Simulation summary

Formula  System  Functional  Remark  Em for migration 10 Å away from the lowest-energy site [eV]
Ru atom inserted into amorphous WO3  defect charge +3, ensemble average over cells  PBEsol on r²SCAN geometries  not checked against measurements; a learned potential made the glass; a lower path may be missing; the glass settles at the lowest site, which raises the barrier  2.75
an extra Mn atom in amorphous HfSiO4  charge 0, mean over cells  r2SCAN meta-GGA  not checked against measurements; a learned potential made the glass; a lower path may be missing  1.98